Calculated properties

Cs₂Mg₅Pb₃ (space group I4/mmm) by r²SCAN -> nearest neighbours (Mg–Pb) 2.96 Å, nearest neighbours (Mg–Mg) 3.14 Å, nearest neighbours (Cs–Pb) 3.97 Å
C11H11Br2NO5 (space group P-1) by r²SCAN+rVV10 -> nearest neighbours (C–Br) 1.87 Å
V₂Mo₃Al (space group C2/m) by r²SCAN -> nearest neighbours (V–Mo) 2.60 Å, nearest neighbours (Mo–Al) 2.67 Å
Na₆TlBr₈ (space group Fm3̄m) by r²SCAN+rVV10 -> nearest neighbours (Na–Br) 2.95 Å, nearest neighbours (Tl–Br) 2.98 Å
CaNp(PO₄)₂ (space group C2) by r²SCAN+U -> nearest neighbours (P–O) 1.50 Å, nearest neighbours (Np–O) 2.30 Å, nearest neighbours (Ca–O) 2.39 Å
MgTi2Pd4Zn (space group R-3m) by r²SCAN -> nearest neighbours (Ti–Pd) 2.65 Å, nearest neighbours (Pd–Zn) 2.68 Å, nearest neighbours (Mg–Pd) 2.71 Å
K₄SnTe₂Se₂ (space group Pnma) by r²SCAN+rVV10 -> nearest neighbours (Sn–Se) 2.51 Å, nearest neighbours (Sn–Te) 2.77 Å, nearest neighbours (K–Se) 3.25 Å
Ba₂Mg₃In₅ (space group P4̄m2) by r²SCAN -> nearest neighbours (Mg–In) 2.87 Å, nearest neighbours (Mg–Mg) 2.98 Å, nearest neighbours (In–In) 3.00 Å, nearest neighbours (Ba–In) 3.68 Å
Cs₄K₂SbAs (space group P6̄m2) by r²SCAN+rVV10 -> nearest neighbours (K–As) 3.49 Å, nearest neighbours (K–Sb) 3.49 Å, nearest neighbours (Cs–Cs) 3.76 Å, nearest neighbours (Cs–As) 3.83 Å
ScCuGe (space group P6₃mc) by r²SCAN -> nearest neighbours (Cu–Ge) 2.46 Å, nearest neighbours (Sc–Cu) 2.70 Å
V₂Rh (space group C2/m) by r²SCAN -> nearest neighbours (V–Rh) 2.47 Å, nearest neighbours (V–V) 2.56 Å
Na4Zn2SnGe (space group Amm2) by r²SCAN -> nearest neighbours (Zn–Ge) 2.41 Å, nearest neighbours (Zn–Sn) 2.59 Å, nearest neighbours (Na–Ge) 3.18 Å, nearest neighbours (Na–Na) 3.21 Å
C₁₄H₆CoKN₂O₈ (space group I4₁/a) by r²SCAN+rVV10 -> nearest neighbours (C–H) 1.08 Å, nearest neighbours (C–O) 1.23 Å, nearest neighbours (C–N) 1.33 Å, nearest neighbours (Co–N) 1.83 Å, nearest neighbours (K–O) 2.65 Å
BaPb₂MnCl₈ (space group P2/m) by r²SCAN+U+rVV10 -> nearest neighbours (Mn–Cl) 2.55 Å, nearest neighbours (Pb–Cl) 2.88 Å, nearest neighbours (Ba–Cl) 3.02 Å
Cr2NiB2 (space group Immm) by r²SCAN -> nearest neighbours (B–B) 1.72 Å, nearest neighbours (Ni–B) 2.02 Å, nearest neighbours (Cr–B) 2.20 Å
MgRh₂Ge₂ (space group P2₁/m) by r²SCAN -> nearest neighbours (Rh–Ge) 2.37 Å, nearest neighbours (Mg–Rh) 2.71 Å
Ca3Mn5Cl16 (space group Cm) by r²SCAN+U+rVV10 -> nearest neighbours (Mn–Cl) 2.52 Å, nearest neighbours (Ca–Cl) 2.68 Å
Ba2La4Bi3N2 (space group I4/mmm) by r²SCAN+rVV10 -> nearest neighbours (La–N) 2.54 Å, nearest neighbours (Ba–N) 2.75 Å, nearest neighbours (La–Bi) 3.40 Å
YNiGa2 (space group Cmmm) by r²SCAN -> nearest neighbours (Ni–Ga) 2.33 Å, nearest neighbours (Y–Ga) 3.09 Å
Sr₂AuSn₃ (space group Cm) by r²SCAN -> nearest neighbours (Au–Sn) 2.81 Å, nearest neighbours (Sr–Au) 3.37 Å, nearest neighbours (Sr–Sn) 3.41 Å
MgZrNiIr (space group F4̄3m) by r²SCAN -> nearest neighbours (Mg–Ir) 2.74 Å, nearest neighbours (Zr–Ni) 2.74 Å
Ba₆IrCu₂ (space group Pnnm) by r²SCAN -> nearest neighbours (Ba–Ir) 3.04 Å, nearest neighbours (Ba–Cu) 3.25 Å
C₁₄H₁₆N₄S₂Si (space group P1̄) by r²SCAN+rVV10 -> nearest neighbours (H–C) 1.08 Å, nearest neighbours (C–C) 1.35 Å, nearest neighbours (N–C) 1.36 Å, nearest neighbours (H–Si) 1.46 Å, nearest neighbours (C–S) 1.68 Å
Ti₄CuZn₃ (space group P4/mmm) by r²SCAN -> nearest neighbours (Ti–Cu) 2.74 Å, nearest neighbours (Ti–Zn) 2.74 Å
ZnSc6Se5 (space group C2/m) by r²SCAN -> nearest neighbours (Zn–Sc) 2.63 Å, nearest neighbours (Sc–Se) 2.74 Å
CaAgIn5 (space group P4/mmm) by r²SCAN -> nearest neighbours (Ag–In) 2.88 Å, nearest neighbours (In–In) 3.12 Å, nearest neighbours (Ca–In) 3.26 Å
erbium(III) chloride (ErCl₃) (space group C2/m) by r²SCAN+rVV10 -> nearest neighbours (Er–Cl) 2.61 Å
Zr5AlSb3 (space group P63/mcm) by r²SCAN -> nearest neighbours (Zr–Al) 2.77 Å, nearest neighbours (Zr–Zr) 2.92 Å, nearest neighbours (Zr–Sb) 2.97 Å
Ra2CaPuO6 (space group C2/m) by r²SCAN -> nearest neighbours (Pu–O) 2.07 Å, nearest neighbours (Ca–O) 2.32 Å, nearest neighbours (Ra–O) 2.88 Å
HoBi2O4I (space group P4/mmm) by r²SCAN -> nearest neighbours (Bi–O) 2.24 Å, nearest neighbours (Ho–O) 2.38 Å, nearest neighbours (Bi–I) 3.64 Å
BaCa₂Mg₂In₂ (space group R3̄m) by r²SCAN -> nearest neighbours (Mg–In) 2.97 Å, nearest neighbours (Ca–In) 3.29 Å, nearest neighbours (Ba–Mg) 3.88 Å
Mg₂Au₉Zn (space group P4/mmm) by r²SCAN -> nearest neighbours (Au–Au) 2.87 Å, nearest neighbours (Au–Zn) 2.87 Å, nearest neighbours (Mg–Au) 2.89 Å